| Crystal | Symmetry | System | Functional | Remark | Formation energy [eV/atom] |
|---|---|---|---|---|---|
| hexagonal hafnium copper telluride Hf6CuTe2 | P-62m, no. 189 | - | DFT-HSE06 | doubtful: it includes the strain energy of another functional's geometry | -0.42 |
| monoclinic Ti2Sn2SSe7 | Cm, no. 8 | 2D slab, 1 layer thick | r2SCAN+D3(BJ) | - | -0.75 |
| tetragonal Ga2GeTe | I-42d, no. 122 | - | DFT-r2SCAN | - | -0.24 |
| trigonal calcium lead bromide Ca2PbBr6 | P-31m, no. 162 | - | PET-OMat-S+D3(BJ) (machine-learned potential) | - | -1.94 |
| Sr2FePtSn6 | Amm2 | - | DFT-PBEsol | - | -0.48 |
| tetragonal Ba-Rh-Sn compound BaRh4Sn6 | I-42m, no. 121 | - | vdW-DF3-opt2 | doubtful: it includes the strain energy of another functional's geometry | -0.54 |
| Ba6ScPbO2 | Fm-3m | - | MACE-MPA-0 (machine-learned potential) | - | -1.05 |
| tetragonal V-Pd-Au compound VPdAu | I4mm, no. 107 | - | DFT (LDA) | doubtful: it includes the strain energy of another functional's geometry | -0.16 |
| tetragonal La-Pt-Zn compound La5PtZn4 | P4/mmm, no. 123 | - | DFT-r2SCAN | - | -0.50 |
| orthorhombic hafnium titanium carbide HfTi2C | Cmmm, no. 65 | - | mBEEF | doubtful: it includes the strain energy of another functional's geometry | -0.48 |
| trigonal BaMnP2S8 | P-3, no. 147 | - | DFT-r2SCAN | - | -0.79 |
| hexagonal Mo-Ru-Co compound MoRu4Co | P-6m2, no. 187 | - | DFT-PBEsol | - | 0.09 |